Simulation summary

Compound	Case	Theory	Remark	Result
amorphous Al3O3N	reaction Al-N + NH3 → Al-NH2 + H-N of one molecule with one Al-N bond, at one 2.04 Å bond picked for a low transition state, with the attacked Al bonded to 1 O and 3 N, and the leaving N to 4 Al at angles of 107°, 110° and 112° to the bond, at the transition state	r2SCAN+rVV10	a learned potential made the glass; other bonds change too	imaginary wavenumber with the rest of the glass held still 490 cm-1; distance from the attacked Al to the leaving N 3.49 Å; distance from the attacked Al to the molecule's N 1.84 Å; distance from the molecule's N to the transferred H 1.24 Å; distance from the leaving N to the transferred H 1.30 Å
a-Na2Si2O5	reaction Na-O + H2 → Na-H + H-O of one molecule with one Na-O bond, at one 2.41 Å bond picked for a low transition state, with the attacked Na bonded to 4 O, and the leaving O to 1 Si and 4 Na at angles of 76°, 89°, 112° and 137° to the bond, at the transition state	r2SCAN+rVV10	a learned potential made the glass; other bonds change too	imaginary wavenumber with the rest of the glass held still 389 cm-1; distance from the attacked Na to the leaving O 3.06 Å; distance from the attacked Na to the molecule's attacking H 2.12 Å; distance from the molecule's attacking H to the transferred H 2.71 Å; distance from the leaving O to the transferred H 0.96 Å